DFT results

Formula  Symmetry  Functional  Shifted height of the branch point above the valence-band top [eV]
anti-Ruddlesden–Popper Ca4As2O  -  derived from HSE06 and from an estimate of the branch point (r²SCAN)  0.971
Ca4N2S  Cmcm  derived from HSE06 and from an estimate of the branch point (r²SCAN+rVV10)  1.255
CdZn7Se8  F-43m  derived from HSE06 and from an estimate of the branch point (r²SCAN)  1.522